a-In–Ga–Zn–O with cation ratio In:Ga:Zn = 2:1:1, O atom (bonded to 1 In, 1 Ga and 1 Zn; to 1 In, 1 Ga and 2 Zn without the defect; 3.93 Å from the defect) at an O vacancy holding two H (charge 0; as two H on metals; the missing O was bonded to 4 In; nearest metals In at 1.9 Å, In at 2.4 Å, In at 2.6 Å, In at 3.5 Å and In at 3.6 Å)
functional: LAK on r2SCAN geometries
remark: such values missed their lab check; a learned potential made the glass; includes a lasting rearrangement of the glass
quadrupole coupling C_Q of ¹⁷O: 4.29 MHz

non-crystalline In-Ga oxide of metal composition In:Ga = 3:1, O atom (bonded to 1 In and 2 Ga at 1.84 to 2.18 Å), defect-free quenched configuration #3
functional: HSE06 on r2SCAN geometries
remark: such values missed their lab check; a learned potential made the glass
quadrupole coupling C_Q of ¹⁷O: 4.00 MHz

a-InGaZnO4 cooled at a rate of 270 × 10¹² K/s, O atom (bonded to 1 In, 1 Ga and 2 Zn; 3.57 Å from the defect) at interstitial H (charge -1; as a hydroxyl; nearest metals Ga at 2.3 Å, Ga at 2.3 Å, Zn at 2.4 Å, Zn at 2.5 Å and In at 3.2 Å)
functional: r2SCAN meta-GGA
remark: such values missed their lab check; a learned potential made the glass; metals trap two of the electrons, and in HSE06 such forms are almost never as stable as charge +1; includes a lasting rearrangement of the glass
quadrupole coupling C_Q of ¹⁷O: 1.59 MHz
field-gradient asymmetry η: 0.83

a-In–Ga–Zn–O with cation ratio In:Ga:Zn = 1:3:2, O atom (bonded to 2 Ga and 1 Zn; 3.97 Å from the defect) at interstitial H (charge +1; as a hydroxyl; nearest metals Ga at 2.3 Å, Zn at 2.4 Å, Zn at 2.7 Å, Zn at 2.7 Å and Ga at 3.2 Å)
functional: r2SCAN meta-GGA
remark: such values missed their lab check; a learned potential made the glass
quadrupole coupling C_Q of ¹⁷O: 4.52 MHz
field-gradient asymmetry η: 0.45

a-In–Ga–Zn–O with cation ratio In:Ga:Zn = 4:1:1, O atom (bonded to 2 In and 1 Ga; 2.88 Å from the defect) at an O vacancy holding one H (charge +1; as H on metal; the missing O was bonded to 2 In and 2 Ga; nearest metals Ga at 1.8 Å, Ga at 2.0 Å, In at 2.3 Å, In at 2.4 Å and Ga at 3.4 Å)
functional: LAK on r2SCAN geometries
remark: such values missed their lab check; a learned potential made the glass
quadrupole coupling C_Q of ¹⁷O: 3.41 MHz

a-In–Ga–Zn–O with cation ratio In:Ga:Zn = 2:1:2, O atom (bonded to 2 In and 1 Ga; 2.72 Å from the defect) at interstitial H (charge -1; as H on metal; nearest metals In at 1.9 Å, In at 2.0 Å, Zn at 3.1 Å, Zn at 3.2 Å and In at 3.3 Å)
functional: HSE06 on r2SCAN geometries
remark: such values missed their lab check; a learned potential made the glass; the structure isn't a minimum in HSE06; usually not the lowest form at this charge
quadrupole coupling C_Q of ¹⁷O: 6.04 MHz

amorphous In-Ga-Zn oxide (In:Ga:Zn = 5:1:3), O atom (bonded to 2 In and 2 Zn; 3.97 Å from the defect) at interstitial H (charge +1; as a hydroxyl; nearest metals Ga at 2.4 Å, Zn at 2.5 Å, Zn at 2.6 Å, Zn at 3.1 Å and Ga at 3.2 Å)
functional: LAK on r2SCAN geometries
remark: such values missed their lab check; a learned potential made the glass; includes a lasting rearrangement of the glass
quadrupole coupling C_Q of ¹⁷O: 1.69 MHz

a-In–Ga–Zn–O with cation ratio In:Ga:Zn = 2:1:3, O atom (bonded to 1 In, 1 Ga and 1 Zn; 2.91 Å from the defect) at interstitial H (charge -1; as H on metal; nearest metals Zn at 1.7 Å, In at 2.0 Å, Zn at 3.0 Å, In at 3.0 Å and Zn at 3.5 Å)
functional: r2SCAN meta-GGA
remark: such values missed their lab check; a learned potential made the glass; usually not the lowest form at this charge
quadrupole coupling C_Q of ¹⁷O: 4.72 MHz
field-gradient asymmetry η: 0.75

amorphous In-Ga-Zn oxide (In:Ga:Zn = 3:1:1), O atom (bonded to 1 In and 2 Ga at 1.85 to 2.12 Å), defect-free, quenched sample 3
functional: HSE06 on r2SCAN geometries
remark: such values missed their lab check; a learned potential made the glass
quadrupole coupling C_Q of ¹⁷O: 5.27 MHz

amorphous Ga2O3, O atom (bonded to 3 Ga; 2.24 Å from the defect) at an O vacancy (charge 0; the missing O was bonded to 3 Ga; nearest metals Ga at 1.1 Å, Ga at 1.7 Å, Ga at 2.6 Å, Ga at 3.1 Å and Ga at 3.5 Å)
functional: LAK on r2SCAN geometries
remark: such values missed their lab check; a learned potential made the glass
quadrupole coupling C_Q of ¹⁷O: 5.93 MHz

non-crystalline Ga-Zn oxide of metal composition Ga:Zn = 1:1, O atom (bonded to 2 Ga and 1 Zn; 3.12 Å from the defect) at interstitial H (charge -1; as a hydroxyl; nearest metals Zn at 2.3 Å, Ga at 2.3 Å, Ga at 2.5 Å, Ga at 3.2 Å and Zn at 3.3 Å)
functional: r2SCAN meta-GGA
remark: such values missed their lab check; a learned potential made the glass; it may ionize in a larger cell; metals trap two of the electrons, and in HSE06 such forms are almost never as stable as charge +1; includes a lasting rearrangement of the glass
quadrupole coupling C_Q of ¹⁷O: 5.66 MHz
field-gradient asymmetry η: 0.81

non-crystalline In-Ga oxide of metal composition In:Ga = 1:1, O atom (bonded to 2 In and 1 Ga; 2.98 Å from the defect) at an O vacancy holding one H (charge +1; as H on metal; the missing O was bonded to 2 In and 2 Ga; nearest metals In at 2.2 Å, Ga at 2.4 Å, Ga at 2.4 Å, In at 2.8 Å and Ga at 3.4 Å)
functional: r2SCAN meta-GGA
remark: such values missed their lab check; a learned potential made the glass
quadrupole coupling C_Q of ¹⁷O: -4.64 MHz
field-gradient asymmetry η: 0.83

amorphous In-Ga-Zn oxide (In:Ga:Zn = 3:1:2), O atom (bonded to 4 In; 3.08 Å from the defect) at interstitial H (charge -1; as H on metal; nearest metals Zn at 1.8 Å, In at 1.9 Å, Zn at 2.5 Å, In at 2.7 Å and Ga at 3.3 Å)
functional: HSE06 on r2SCAN geometries
remark: such values missed their lab check; a learned potential made the glass; usually not the lowest form at this charge; includes a lasting rearrangement of the glass; the sign means little, as η is near 1
quadrupole coupling C_Q of ¹⁷O: 2.78 MHz

amorphous In-Ga-Zn oxide (In:Ga:Zn = 1:4:1), O atom (bonded to 3 Ga at 1.87 to 1.92 Å), defect-free, quenched sample 1
functional: HSE06 on r2SCAN geometries
remark: such values missed their lab check; a learned potential made the glass
quadrupole coupling C_Q of ¹⁷O: 4.76 MHz

non-crystalline In-Ga oxide of metal composition In:Ga = 1:2, O atom (bonded to 1 In and 2 Ga; 3.78 Å from the defect) at an O vacancy (charge +2; the missing O was bonded to 1 In and 2 Ga; nearest metals Ga at 1.8 Å, Ga at 2.2 Å, In at 2.7 Å, Ga at 3.5 Å and Ga at 3.5 Å)
functional: r2SCAN meta-GGA
remark: such values missed their lab check; a learned potential made the glass; includes a lasting rearrangement of the glass
quadrupole coupling C_Q of ¹⁷O: -4.75 MHz
field-gradient asymmetry η: 0.49

In2O3 in the amorphous state, O atom (bonded to 3 In; 2.85 Å from the defect) at an O vacancy holding one H (charge +1; as H on metal; the missing O was bonded to 3 In; nearest metals In at 2.0 Å, In at 2.2 Å, In at 2.5 Å, In at 3.2 Å and In at 3.7 Å)
functional: LAK on r2SCAN geometries
remark: such values missed their lab check; a learned potential made the glass
quadrupole coupling C_Q of ¹⁷O: 3.91 MHz

a-In–Ga–Zn–O with cation ratio In:Ga:Zn = 1:3:6, O atom (bonded to 1 Ga and 2 Zn; 2.64 Å from the defect) at interstitial H (charge +1; as a hydroxyl; nearest metals Ga at 2.4 Å, Zn at 2.6 Å, Zn at 2.7 Å, Zn at 2.8 Å and Ga at 3.2 Å)
functional: r2SCAN meta-GGA
remark: such values missed their lab check; a learned potential made the glass
quadrupole coupling C_Q of ¹⁷O: 4.05 MHz
field-gradient asymmetry η: 0.40

amorphous In-Ga-Zn oxide (In:Ga:Zn = 3:2:1), O atom (bonded to 3 In; 2.71 Å from the defect) at interstitial H (charge +1; as a hydroxyl; nearest metals Zn at 2.4 Å, Ga at 2.5 Å, In at 2.6 Å, In at 2.9 Å and Ga at 3.0 Å)
functional: r2SCAN meta-GGA
remark: such values missed their lab check; a learned potential made the glass
quadrupole coupling C_Q of ¹⁷O: 5.35 MHz
field-gradient asymmetry η: 0.32

non-crystalline In-Zn oxide of metal composition In:Zn = 1:1, O atom (bonded to 3 In and 1 Zn; to 2 In and 2 Zn without the defect; 2.68 Å from the defect) at an O vacancy holding one H (charge -1; as H on metal; the missing O was bonded to 2 In and 1 Zn; nearest metals In at 1.6 Å, In at 1.8 Å, Zn at 2.3 Å, In at 3.2 Å and In at 3.3 Å)
functional: HSE06 on r2SCAN geometries
remark: such values missed their lab check; a learned potential made the glass; the structure isn't a minimum in HSE06; it may ionize in a larger cell; metals trap two of the electrons, and in HSE06 such forms are almost never as stable as charge +1
quadrupole coupling C_Q of ¹⁷O: 2.56 MHz

amorphous In-Ga-Zn oxide (In:Ga:Zn = 1:1:2), O atom (bonded to 1 In and 3 Zn; 2.92 Å from the defect) at an O vacancy holding one H (charge -1; as H on metal; the missing O was bonded to 2 In and 2 Zn; nearest metals In at 1.7 Å, Zn at 1.9 Å, Zn at 2.0 Å, Zn at 2.6 Å and Zn at 3.3 Å)
functional: r2SCAN meta-GGA
remark: such values missed their lab check; a learned potential made the glass; it may ionize in a larger cell; metals trap two of the electrons, and in HSE06 such forms are almost never as stable as charge +1; includes a lasting rearrangement of the glass
quadrupole coupling C_Q of ¹⁷O: 1.24 MHz
field-gradient asymmetry η: 0.75

amorphous In-Ga-Zn oxide (In:Ga:Zn = 4:2:3), O atom (bonded to 1 In and 2 Ga at 1.84 to 2.34 Å), defect-free, quenched sample 5
functional: HSE06 on r2SCAN geometries
remark: such values missed their lab check; a learned potential made the glass
quadrupole coupling C_Q of ¹⁷O: 5.63 MHz

non-crystalline Ga-Zn oxide of metal composition Ga:Zn = 2:1, O atom (bonded to 2 Ga and 2 Zn; 2.98 Å from the defect) at interstitial H (charge -1; as H on metal; nearest metals Ga at 1.6 Å, Ga at 2.1 Å, Ga at 2.9 Å, Zn at 3.1 Å and Zn at 3.2 Å)
functional: LAK on r2SCAN geometries
remark: such values missed their lab check; a learned potential made the glass; usually not the lowest form at this charge; includes a lasting rearrangement of the glass; the sign means little, as η is near 1
quadrupole coupling C_Q of ¹⁷O: 4.16 MHz

non-crystalline In-Ga oxide of metal composition In:Ga = 2:1, O atom (bonded to 4 In at 2.13 to 2.28 Å), defect-free quenched configuration #1
functional: r2SCAN with semicore states
remark: such values missed their lab check; a learned potential made the glass
quadrupole coupling C_Q of ¹⁷O: -2.81 MHz

a-In–Ga–Zn–O with cation ratio In:Ga:Zn = 1:2:1, O atom (bonded to 2 In, 1 Ga and 1 Zn at 1.90 to 2.20 Å), defect-free quenched configuration #4
functional: r2SCAN meta-GGA
remark: such values missed their lab check; a learned potential made the glass
quadrupole coupling C_Q of ¹⁷O: -1.43 MHz
field-gradient asymmetry η: 0.86